r2SCAN+rVV10 predicts that RbF·2H2O [Ama2] has a density of 2.67 g cm⁻³ and an energy of cohesion of 3.62 eV per atom.

r²SCAN gives Eu2O2Te [I4/mmm] a density of 7.27 g cm⁻³, an energy of cohesion of 5.15 eV per atom and a density of states at the Fermi energy of 1.03 per eV per atom.

r2SCAN+rVV10 gives PtIn6Ga2O8 [Fm-3m] a density of 7.65 g cm⁻³, an energy above the lowest-energy combination of other phases of -37 meV/atom and an energy of cohesion of 4.70 eV per atom.

r²SCAN predicts that Gd2ZnSb4 [I-4m2] has a density of 7.65 g cm⁻³, an energy above the lowest-energy combination of other phases of 50 meV/atom, an energy of cohesion of 3.58 eV per atom and a density of states at the Fermi energy of 0.31 per eV per atom.

PBE predicts that Eu4Cu2S5 [P-3m1] has a density of 6.19 g cm⁻³, an energy of cohesion of 4.35 eV per atom and a density of states at the Fermi energy of 0.35 per eV per atom.

r²SCAN predicts that Ti2CO [P63/mmc] has a density of 5.11 g cm⁻³, an energy above the lowest-energy combination of other phases of -47 meV/atom, an energy of cohesion of 6.90 eV per atom and a density of states at the Fermi energy of 0.33 per eV per atom.

r2SCAN+U gives NiCoMnO6 [P312] a density of 4.66 g cm⁻³ and an energy above the lowest-energy combination of other phases of 170 meV/atom.

r2SCAN+U predicts that Ca2CoFeO6 [P21/c] has a density of 4.55 g cm⁻³ and a density of states at the Fermi energy of 0.01 per eV per atom.

r²SCAN gives B2 HfOs a density of 17.93 g cm⁻³, an energy above the lowest-energy combination of other phases of -236 meV/atom, an energy of cohesion of 8.01 eV per atom and a density of states at the Fermi energy of 0.13 per eV per atom.

r²SCAN gives U3As2N3 [P3m1] a density of 10.91 g cm⁻³, an energy of cohesion of 5.90 eV per atom and a density of states at the Fermi energy of 0.61 per eV per atom.

r²SCAN predicts that NaMn3ZnAs3 [R-3m] has a density of 5.12 g cm⁻³, an energy above the lowest-energy combination of other phases of 122 meV/atom, an energy of cohesion of 2.96 eV per atom and a density of states at the Fermi energy of 0.09 per eV per atom.

r²SCAN predicts that ThNi2Si [Cmcm] has a density of 9.47 g cm⁻³, an energy above the lowest-energy combination of other phases of 91 meV/atom, an energy of cohesion of 5.61 eV per atom and a density of states at the Fermi energy of 0.67 per eV per atom.

r2SCAN+rVV10 gives NiF2 [P-31m] a density of 5.03 g cm⁻³ and an energy of cohesion of 4.48 eV per atom. When NiF2 (P42/mnm) is measured, the cohesive energy is 4.26 eV per atom (heats of formation). When NiF2 (tetragonal, P42/mnm) is measured, the density is 4.7 g/cm³.

r²SCAN gives Ni5Zn2Ge [Pmm2] a density of 9.09 g cm⁻³, an energy of cohesion of 3.95 eV per atom and a density of states at the Fermi energy of 0.556 per eV per atom.

r²SCAN gives BaMg2Bi2 [P-3m1] a density of 5.86 g cm⁻³. In the lab, it shows a density of 5.95 g/cm³ (Al2CaSi2 type, X-ray density).

r²SCAN gives Cd3MnSe4 [P-43m] a density of 5.27 g cm⁻³, an energy above the lowest-energy combination of other phases of 6 meV/atom and an energy of cohesion of 2.87 eV per atom.

PBE predicts that NaCl-type RbH has a density of 2.59 g cm⁻³, an energy above the lowest-energy combination of other phases of -160 meV/atom and an energy of cohesion of 1.68 eV per atom. In experiments on RbH (Fm-3m), the density is 2.59 g/cm³ (rock-salt) and the cohesive energy is 82.8 kcal/mol, or 1.8 eV per atom (298 K).

r²SCAN predicts that Sc2IrIn [Fm-3m] has a density of 8.64 g cm⁻³, an energy above the lowest-energy combination of other phases of 110 meV/atom, an energy of cohesion of 5.12 eV per atom and a density of states at the Fermi energy of 0.48 per eV per atom.

r²SCAN gives ScMnCoRh [F-43m] a density of 7.54 g cm⁻³, an energy of cohesion of 4.82 eV per atom and a density of states at the Fermi energy of 0.60 per eV per atom.

r²SCAN predicts that ZrPtCuIn [F-43m] has a density of 11.19 g cm⁻³, an energy above the lowest-energy combination of other phases of 34 meV/atom, an energy of cohesion of 5.08 eV per atom and a density of states at the Fermi energy of 0.34 per eV per atom.

r²SCAN gives CsCu2F7 [P4/mmm] a density of 4.47 g cm⁻³, an energy above the lowest-energy combination of other phases of 18 meV/atom and an energy of cohesion of 3.43 eV per atom.

r²SCAN predicts that r-TiAl2 has a density of 3.59 g cm⁻³, an energy above the lowest-energy combination of other phases of -20 meV/atom, an energy of cohesion of 4.43 eV per atom and a density of states at the Fermi energy of 0.33 per eV per atom. Experimentally, TiAl2 (I41/amd) has a density of 3.512 g/cm³ (X-ray density).

PBE predicts that V3Cr4Si2B10 [Cmmm] has a density of 5.46 g cm⁻³, an energy above the lowest-energy combination of other phases of 15 meV/atom, an energy of cohesion of 6.06 eV per atom and a density of states at the Fermi energy of 0.40 per eV per atom.

r2SCAN+U predicts that Li2VTe2O9 [P-1] has a density of 4.70 g cm⁻³.